formula & system & method & remark & relative potential energy (reference: substrate at rest, projectile far from the surface) [eV] \\
\hline
bare W(100) & one impact of a neutral 25 eV He atom, incident along the normal, on a line that passes 0.53 Å from W at the top and 1.73 Å from W 1.5 Å below the top, slab at 0 K, at the moment of the greatest force on the projectile & r2SCAN+rVV10 on r2SCAN geometries & not checked against measurements; one trajectory, not a mean & 19.08 \\